Computed values

r²SCAN predicts that In3NbMoS4 (space group P3m1) has a share of sunlight that a flat surface absorbs of 37 %, a plasmonic quality −ε1/ε2 at 633 nm of 0.62, a reflectance at 633 nm of 55 % and a transmittance of daylight through a film 10 nm thick of 48 %.